Simulation summary

* Ag2Cu4Pt (Imm2), +2.4% uniaxial strain along [100]: EAM (force field) (remark: doubtful: it relaxed to a cell whose proportions differ from the given one's by over 8%) uniaxial stress (tension positive) 0.625 GPa